Computed values

## amorphous SiO2 network averaging 1/6 OH group per Si atom (model stoichiometry Si36O75H6), reaction Si-O + H2O → Si-OH + H-O of one molecule with one Si-O bond, at a typical Si–O–Si linkage of 142°, breaking bond 1.62 Å, target Si bonded to 4 O, leaving O to 2 Si
PBE0-D3(BJ) on r2SCAN+rVV10 geometries results
remark: not checked against measurements; the glass is a bond-switching model
reactant complex energy with respect to the isolated molecule and the empty glass: -0.66 eV

## monoclinic ZrO2 (P21/c), interstitial F, net spin 1 μB at charge 0 and 0 μB at charge -1, in a metastable form at charge -1
HSE06 hybrid DFT results
remark: such barriers missed their lab check, and real ones can be far lower
electron capture barrier E_b (classical, CCD, initial charge state q = 0): 0.36 eV
E_b (Marcus), electron capture, q = 0: 0.50 eV

## gaseous Zn(OEt), name: ethoxozinc
ωB97M-V//ωB97X-D3(BJ) results
remark: not checked against measurements; the ion is at best metastable
adiabatic ionisation energy: 8.15 eV

## vacant O site with NH introduced, near the interface of amorphous HfO2 on amorphous InGaZn4O7, in the amorphous HfO2, 0.2 Å away from interface 1
HSE06 hybrid DFT results
remark: one site in one model; the defect moves or rebonds away from this site; a lower structure may be missing; the passivant doesn't stay bonded at the defect; includes a wider rearrangement of the stack; not checked against measurements
ΔE_pass vs. gas-phase N2 and H2 molecules, negative if exothermic, E_F at the mid-gap of a-InGaZn4O7: 1.68 eV
E_pass for NH3 passivation with H2 evolution, negative if exothermic, E_F = midgap of amorphous InGaZn4O7: 2.79 eV

## pristine p(2×2)-reconstructed Ge(100) with buckled dimers, Cl atom (bonded to Ge of the surface) of the adsorbed product of the step MoO2Cl2 → MoO2Cl* + Cl*, surface coverage 0.78 nm⁻²
r2SCAN+rVV10 results
remark: the product may have lower forms
interatomic distance of the Cl-Ge bond (adsorbate to substrate): 2.19 angstrom
height above the topmost non-hydrogen atom of the adsorbate-free surface: 1.6 angstrom

## gaseous CH2tBu⁺, singlet, rearranged, cation of: neopentyl radical
ωB97X-D3(BJ) results
zero-point energy E_ZP: 4.004 eV

## bare wz-ZnO(10-10), reaction Zn(OCH3)2* + 2 H* (on O) → Zn vacancy holding 2 H + Zn(OCH3)2(g) at a top Zn atom (originally bonded to 3 O), 1.34 nm² surface cell
RPBE//r2SCAN+rVV10 results
remark: not checked against measurements
energy to desorb the etch product: 1.78 eV

## intermediate in the gas-phase formation of TaH(CH3)2Cl2 and AlH2(CH3) from Ta(CH3)3Cl2 and AlH3 via ligand exchange, singlet state, after bond formation but before bond cleavage
ωB97X-D3(BJ) results
r(Al–C) for the bond made in the reaction: 2.10 angstrom
MBO(Al–C) for the bond formed during the reaction: 0.60